First-principles data

| Crystal | Space group | Method | Energy of formation [eV per atom] |
|---|---|---|---|
| SbSe2F6 | #2 | r2SCAN+D4 | -1.95 |